formula	space group	system	functional	remark	result
reorganized form of the bare monoclinic ZrO2 (001) facet after HF adsorption to a coverage of 5.6 nm⁻²	-	lateral cell area of 1.07 nm²	r²SCAN+rVV10	a rebuilt layer, which a real surface needn't reach	mean Bader charge of added F bonded to 2 Zr -0.77 e; mean bonded F-Zr interatomic distance, added F attached to 2 Zr 2.152 Å
RuO2	P42/mnm	interstitial F, another low site, F next to 1 Ru and 6 O, 1.47 Å from the nearest ideal O site	RPBE on rescaled r²SCAN geometries	not checked against measurements; run without spin, though r2SCAN would give the crystal moments	energy above the r2SCAN ground-state configuration (F coordinated by 3 Ru and 4 O, host O displaced from its lattice position, ZPE not included) 0.11 eV
P63mc ZnO containing 2.6×10²¹ cm⁻³ of Pb_Zn substitutional defects (6.25% of Zn sites)	-	periodically repeated neutral impurity with 3m point symmetry, at the pure host's r2SCAN lattice constants	r²SCAN	not checked against measurements	⟨d_NN⟩ around Pb 2.288 Å; minimum nearest-neighbour distance of Pb 2.234 Å; largest distance from Pb to a nearest neighbor 2.451 Å; displacement of the Pb atom from its ideal lattice site 0.21 Å; mean NN distance d_NN of the replaced atom (undoped host) 1.973 Å
O interstitial near the amorphous HfO2/amorphous In3GaZn2O8 interface	-	4.3 Å into amorphous In3GaZn2O8 from interface 2, bonded to 1 In + 2 O at charge +2 and to 3 In + 1 Zn at charge -2	HSE	one site in one model; its depth differs with its charge	total spin magnetization in charge state +2 0.00 μB; shortest bond distance from the O atom, to a neighboring O, charge state +2 1.411 Å; IAO charge on the oxygen atom (q = +2) -0.01 e
β-Si3N4(0001) with 6.0 NH2 and 6.0 NH per nm²	-	Cl atom (in a molecule with no bond to the surface; bonded to Cl) of intact adsorbed Cl2, coverage 0.67 per nm²	PBEsol ΔSCF on r²SCAN+rVV10 geometries	its lab check passed, but had no case like this; less sure, as electrons probably drifted into a level that the hole pulls down; a charge-transfer final state, so the main line may lie higher	BE(Cl 2p3/2) relative to E_vac of the surface prior to adsorption (single-line experimental calibration) 202.33 eV
bare Cu(111)	-	surface Cu atom (bonded to 9 Cu, and to N of the adsorbate; 0.2 Å above the adsorbate-free surface's top heavy atom) beside intact adsorbed HNEt2, coverage 1.14 per nm²	r²SCAN+rVV10	-	Cu-Cu bond length (min) 2.54 Å; length of the longest copper–copper bond 2.62 Å; Cu–N(ads) bond length 2.13 Å
wurtzite gallium mononitride	-	Fe–Zn defect pair (Fe_Ga–Zn_Ga), charge -1, spin 5/2, about Cs symmetry, nucleus: Ga with 4 N at 1.94 to 1.95 Å, 3.19 Å from the atom with the most spin	DD-PBE0 on HSE06 geometries	-	⁶⁹Ga quadrupolar coupling constant C_Q -2.04 MHz; spin-up minus spin-down electron count in the atom's Voronoi cell 0.009 electrons
the reaction Ru(C6H6)(chd)* + O* → Ru(cyclo[CH2CHCHCHCHCH])(C6H6)* + OH* on Ru(10-11)	-	chd: 1,3-cyclohexadiene	harmonic transition-state theory on r²SCAN+rVV10//rev-vdW-DF2	the same calculation in rev-vdW-DF2 missed its lab check on barriers; an adsorbate's ring lies on the surface, and has nearly left its metal	log10 of the backward rate constant in site⁻¹ s⁻¹ at 300 °C and unit coverages -34.7
Ta2AlC	P6_3/mmc, hexagonal	bound N–vacancy pair, with the vacancy on the Ta site,, N adjacent to 3 Al and 1 Ta	r²SCAN	not checked against measurements; a site further from the vacancy may bind it more	interstitial N–vacancy binding energy without zero-point correction (positive = attractive) -0.72 eV; interstitial N–vacancy binding energy including zero-point energy (positive = attractive) -0.72 eV
α-cristobalite SiO2(101) with 4.9 single silanols per nm²	-	band of the antisymmetric deformation of CH3 bonded to Hf (mixed with the bend of CH bonded to two C and Hf; 2 modes per cell) at the reacting site after the step O-H* + Hf(MeCp)2Me(OMe) → O-Hf(MeCp)Me(OMe)* + MeCpH, 1.6 nm² cell	GGA-PBEsol	such values missed their lab check in r2SCAN+rVV10; the product may have lower forms	mean harmonic wavenumber weighted by IR intensity 1352 cm^-1
calcium difluoride	Fm-3m, cubic	La–Na defect pair (La_Ca–Na_Ca), lowest-energy structure taken separately for each charge	DD-r²SCAN	not checked against measurements	charge-state +1 relaxation volume, Fermi level pinned to the valence band edge 12.0 Å^3; ΔV_rel (q = +1, E_F = E_C) 23.4 Å^3
zircon-type ZrSiO4	-	vacant O site (Va_O), charge +1, spin 1/2, about Cs symmetry, nucleus: O with 1 Si at 1.66 Å and 2 Zr at 2.16 to 2.27 Å, 3.92 Å from the atom with the most spin	DD-PBE0 on HSE06 geometries	this charge is never the stable one	a_iso(¹⁷O) -6.05 MHz; ¹⁷O dipolar hyperfine coupling T (A∥ = a_iso + 2T) -1.44 MHz; spin-up minus spin-down electron count in the atom's Voronoi cell 0.029 electrons
clean Ge(111)-2×2 with adatoms	-	reaction PH2C(CH3)3(g) → PH2* + C(CH3)3* (dissociative adsorption; PH2 goes to the Ge rest atom and C(CH3)3 to the Ge adatom) at an adatom and the nearest rest atom (bare Ge and bare Ge), 1.66 nm² cell	RPBE//r²SCAN+rVV10	not checked against measurements	E_ads of the unreacted molecule (negative = bound) 0.19 eV
free-standing (001) slab of monoclinic (P21/c) Hf0.5Zr0.5O2 with 6 cation layers	-	Hf and Zr in alternate planes, 2×1 cell, bare, doped with 1 Ce for Hf per 53 Å² cell, dopants in the second cation layer at the face with the lower vacuum level before doping	r²SCAN+rVV10	not checked against measurements; the k-mesh can miss a band edge	IE on the side of the slab with the higher vacuum level before doping 7.83 eV; I_P at the lower-vacuum-level face (pre-doping) 7.34 eV; EA on the side with the higher vacuum level before dopant incorporation 5.90 eV; electron affinity at the face with the lower vacuum level before doping 5.41 eV; calculated band gap E_g (counting any surface states) 1.93 eV
the aqueous cleavage of the Si-O bond of Si(OSiH3)F2-OSiH3 (a cluster model of SiO2) by H3PO4	-	no further explicit waters, etchant at 1 mol/L, associative path	r²SCAN-D4/SMD//B3LYP-D4	this method missed its lab check; the change with temperature is unreliable	log10 of the Eyring rate constant per bond (s⁻¹) at 80 °C and 1 M etchant 3.1; log10 of the Eyring rate constant per bond (s⁻¹) at 160 °C and 1 M etchant 3.1
diantimony tritelluride	-	Te PKA, tetradymite structure, site with 6 Sb neighbours, 140 atoms, T = 0 K, r2SCAN+rVV10 lattice, knock-on along [-0.35 1 -0.65 0.03] at 36° to the closest bond direction, path passing 0.9 Å from the Te atom 4.2 Å ahead, one run, E_PKA = 10.9 eV	PBEsol on r²SCAN geometries	not checked against measurements	excess energy of the relaxed damaged cell over the undamaged cell 0.99 eV
P atom inserted into amorphous Ni60Nb40	-	relaxation started from the biggest holes in the network, averaged over sites	r²SCAN	this method missed its lab check; a learned potential made the glass; single hops understate the barrier to diffusion	lowest single-hop migration barrier 1.10 eV
single W atom adsorbed on clean TiC(100)	-	-	rev-vdW-DF2	the same calculation in r2SCAN+rVV10 missed its lab check on barriers	surface migration energy by the hopping mechanism, easiest direction 1.206 eV
Y2O3(111) (bixbyite, clean surface)	-	F atom (in C5HF6O2; bonded to C, and to Y of the surface) of reacted hexafluoroacetylacetone (enol) (split into C5HF6O2 (on Y) and H (on O)), adsorbed at a surface density of 0.52 × 10¹⁴ per cm²	HSE06 ΔSCF on r²SCAN+rVV10 geometries	its lab check passed, but had no case like this; other products may be lower	BE(F 1s) relative to E_vac of the surface prior to adsorption (single-line experimental calibration) 693.84 eV
the reactant complex of the gas-phase ligand exchange InCl3 + Si(CH3)3(N(CH3)2) → In(N(CH3)2)Cl2 + SiCl(CH3)3	-	singlet	r²SCAN-D4//ωB97X-D3(BJ)	not checked against measurements	H − H(separated reactants) at 298 K -136.2 kJ/mol
C on Si's site near the interface of pseudomorphic Si0.75Ge0.25 on Si(001)	-	Si side of interface 1, 2.0 Å in, site bound to 4 Si	TASK	one site in one model; shallow levels aren't counted	stable charge state across the Si0.75Ge0.25 band gap 0.00 e
Si0.5Ge0.5(100)-(2×1) slab whose dimer atoms each carry one Cl	-	Cl atom (in CH3AlCl; bonded to Al) of reacted AlMe2Cl (split into CH3AlCl2 (with Cl from the slab, on Cl) and CH3 (on Si)), adsorbed at a surface density of 0.82 × 10¹⁴ per cm²	r²SCAN+rVV10	one random arrangement of the alloy; other products may be lower	bond length d(Cl-Al) 2.12 Å; height above the topmost non-hydrogen atom of the adsorbate-free surface 2.4 Å
molecular O2 trapped interstitially in an amorphous In/Ga/Zn oxide, In:Ga:Zn = 1:4:1	-	adjacent to a void, where the 0 charge state is a spin-triplet O2 molecule with one O coordinated to no cation and the other to In at 2.50 Å, Fermi energy at the conduction band edge, with respect to gaseous O2	HISS	a learned potential made the glass; not checked against measurements, and a related check on crystals missed; without dispersion; one site in one model	ΔE_f (charge 0) 1.38 eV; ΔE_f (charge -1) -0.07 eV; ΔE_f (charge -2) -1.41 eV
cleavage of the Si–N bond by H3PO4 in water for the Si(OH)3-N(CH3)SiH3 cluster model of SiCN	-	associative pathway, 3 additional explicit waters, etchant concentration 1 mol/L	r²SCAN-D4/SMD//B3LYP-D4	this method missed its lab check; ωB97M-V's Si-N barriers are far below those from measured etch rates	effective activation Gibbs energy at 25 °C (maximum rise above the lowest preceding minimum, reactants included) 26.7 kJ/mol; log10 of the Eyring rate constant per bond (s⁻¹) at 25 °C and 1 M etchant 8.1
the gas-phase ligand exchange InCl3 + SiF4 → InCl2F + SiClF3	-	-	transition-state theory with Eckart tunneling on r²SCAN-D4//ωB97X-D3(BJ)	not checked against measurements; part of the path wasn't followed, so the barrier may be higher	log10(k_∞/cm³ molecule⁻¹ s⁻¹) at 100 °C -23.4; log10(k_∞/cm³ molecule⁻¹ s⁻¹) at 200 °C -20.5; log10(k_∞/cm³ molecule⁻¹ s⁻¹) at 300 °C -19.2; log10(k_∞/cm³ molecule⁻¹ s⁻¹) at 400 °C -18.4
thermal Co(tmeda)Cl2/H2O2 ALD process for Co on Co(0001)	-	doses: 10 Pa for 2 s then 100 Pa for 10 s, with 5 s purges, tmeda: tetramethylethylenediamine	a mean-field microkinetic model on rev-vdW-DF2 (worse than guessing on published processes)	this model missed its lab check; may miss an oxide, with no Hubbard U; the model has no sink for the precursor's carbon, so any that stays limits growth; no growth of Co, with solid Co3O4 favoured; that may be false, as this functional puts deposition too far uphill; not yet steady	net areal density of Co atoms added per cycle at 300 °C 0.00 atoms/nm²
La atom inserted into amorphous Ir45Ta55	-	relaxation started from the biggest holes in the network, averaged over sites	PBEsol on r²SCAN geometries	not checked against measurements; a learned potential made the glass	formation energy in the La-rich limit (bulk La reference) 1.57 eV
Ga vacancy near the interface of Si3N4 on the polar faces of Al0.25Ga0.75N	-	3.2 Å into the Al0.25Ga0.75N from interface 1, the metal face, (0001), of Al0.25Ga0.75N against Si3N4, at a site bonded to 4 N, Fermi level at the VBM of Al0.25Ga0.75N, against α-Ga	HSE	one site in one model; a hybrid's energy for a metal is a doubtful reference; not checked against measurements	ΔE_f, charge state 0 7.36 eV; ΔE_f, charge state -1 8.97 eV; ΔE_f, charge state -2 10.88 eV; ΔE_f, charge state -3 13.26 eV
ordered Hf0.5Zr0.5O2	Pc, monoclinic	La–Y defect pair (La_Zr–Y_Zr), polar orthorhombic phase, Hf and Zr in alternate (001) planes, charge -1, spin 1/2, about C1 symmetry, nucleus: La with 8 O at 2.29 to 2.94 Å, part of the defect, 2.29 Å from the atom with the most spin	HSE	this charge is never the stable one; the isotropic part lacks core polarization	smallest-magnitude principal value of the ¹³⁹La hyperfine tensor 78.9 MHz; intermediate-magnitude principal value of the ¹³⁹La hyperfine tensor 79.7 MHz; largest-magnitude principal value of the ¹³⁹La hyperfine tensor 239 MHz
antipolar orthorhombic Pbca Hf0.75Zr0.25O2 with a scandium cation fraction of 6.25% and a compensating oxygen-vacancy concentration of 1.56% of O sites	-	stress-free, Hf23Zr7Sc2O63 SQS supercell, one configuration	r²SCAN+rVV10	-	effective coordination number of O 3.4; d_mean(O), bond length 2.132 Å
2H-tungsten(IV) selenide	P6_3/mmc, hexagonal	Ti-on-W substitution (Ti_W), N↑ − N↓ equivalent to 1 μB at q = -1 and 0 μB at q = -2	HSE	an unsure charge correction; such values missed their lab check	Franck–Condon relaxation energy in charge state -1 after a vertical transition from charge state -2 0.03 eV; electron–phonon coupling strength (Huang–Rhys factor) in charge state -1, from the geometry of charge state -2 1.7; effective phonon energy ħΩ in charge state -1, along the -1/-2 configuration coordinate 16 meV; Franck–Condon relaxation energy in charge state -2 after a vertical transition from charge state -1 0.05 eV; electron–phonon coupling strength (Huang–Rhys factor) in charge state -2, from the geometry of charge state -1 2.7; effective phonon energy ħΩ in charge state -2, along the -1/-2 configuration coordinate 18 meV
monoclinic hafnium(IV) oxide	P2_1/c, monoclinic	Ti–F defect pair (Ti_Hf–F_i), charge state -2, total spin 1/2, approximate point group C1	PBEsol on HSE06 geometries	-	total fluorine spin population 0.01 electrons; total hafnium spin population 0.06 electrons; total oxygen spin population 0.11 electrons; total titanium spin population 0.82 electrons